Simulation summary

Within DFT (r2SCAN), ScIn2N3 (space group P3m1) (-2% biaxial strain in the (0001) plane) is found to have a strain component in the direction normal to (0001) of 1.444 %.